B6HfV2 (P6/mmm, no. 191) / MACE-MPA-0 (machine-learned potential) / ΔHf -0.78 eV atom⁻¹
AuBr3ClKRb (Pm, no. 6) / optB88-vdW / ΔHf -1.38 eV atom⁻¹
GaIn2Zr (P4/mmm, no. 123) / DFT (PBEsol) / ΔHf -0.32 eV atom⁻¹
Au4In7Sb (P-43m, no. 215) / PET-OMAD-S (machine-learned potential) / ΔHf -0.22 eV atom⁻¹
As3Hf2Si (P-4m2, no. 115) / SevenNet-0 (machine-learned potential) / ΔHf -0.74 eV atom⁻¹
C4MoTi6W (R3m, no. 160) / SOGGA / ΔHf -0.56 eV atom⁻¹
C4Hf2NbV (Cmmm, no. 65) / PET-MAD-S 1.6 (machine-learned potential) / ΔHf -0.81 eV atom⁻¹
Cd3MgS2Se2 (Pm, no. 6) / SevenNet-0+D3(BJ) (machine-learned potential) / ΔHf -0.80 eV atom⁻¹
Mg2Zn2S3Se (P3m1) / SCAN / ΔHf -1.27 eV atom⁻¹
Ba2LaO6Ta (C2/m, no. 12) / mBEEF / ΔHf -3.39 eV atom⁻¹
AlMg2Sn (I4/mmm, no. 139) / optB86b-vdW / ΔHf -0.07 eV atom⁻¹
AsCaGeRu2 (I4mm, no. 107) / r²SCAN+SOC / ΔHf -0.67 eV atom⁻¹
AlHf4Pd (I422, no. 97) / mBEEF / ΔHf -0.39 eV atom⁻¹
CHf2N3Ti2 (P3m1, no. 156) / optB88-vdW / ΔHf -1.58 eV atom⁻¹
InNi2Zn (P4/mmm, no. 123) / SevenNet-0 (machine-learned potential) / ΔHf -0.17 eV atom⁻¹
Ge2LaO7Sc (C2, no. 5) / SCAN (remark: doubtful: it includes the strain energy of another functional's geometry) / ΔHf -2.84 eV atom⁻¹
Cl2FTb (C2/c, no. 15) / SevenNet-0 (machine-learned potential) / ΔHf -2.93 eV atom⁻¹
Cd4SSe3Te2Zn2 (C2, no. 5) / optPBE-vdW / ΔHf -0.58 eV atom⁻¹
Br3ClNa4 (Amm2, no. 38) / r2SCAN meta-GGA / ΔHf -1.84 eV atom⁻¹
GdMoN3 (Cmcm, no. 63) / DFT (PBEsol) / ΔHf -0.97 eV atom⁻¹
CuHfMgZn (F-43m, no. 216) / rev-vdW-DF2 / ΔHf -0.17 eV atom⁻¹
Ge2MoSi2W (C2/m, no. 12) / PBEsol+SOC (remark: doubtful: it includes the strain energy of another functional's geometry) / ΔHf -0.29 eV atom⁻¹
Hf2InPd (P4/mmm, no. 123) / r²SCAN-L / ΔHf -0.34 eV atom⁻¹
As3P (P-1, no. 2) / HSE06+D3(BJ) (remark: doubtful: it includes the strain energy of another functional's geometry) / ΔHf 0.07 eV atom⁻¹